Task: estimate the r2SCAN meta-GGA result for a Ga atom (bonded to 4 O; 3.39 Å from the defect) at an O vacancy holding one H (charge -1; as H on metal; the missing O was bonded to 1 In, 1 Ga and 2 Zn; nearest metals Ga at 1.2 Å, Ga at 1.7 Å, Ga at 2.8 Å, Zn at 3.0 Å and In at 3.3 Å) in a-InGaZnO4 model prepared by cooling at 3 K/ps (remark: not checked against measurements; a learned potential made the glass; it may ionize in a larger cell; metals trap two of the electrons, and in HSE06 such forms are almost never as stable as charge +1; without the cell's charged background, about 0.2 eV higher per unit of positive charge; with the core hole its sign may differ).
Answer: initial-state Ga 1s binding-energy shift (relative to its element's mean in the defect-free film) -0.26 eV and initial-state Ga 1s binding-energy shift (relative to the same atom without the defect) 0.07 eV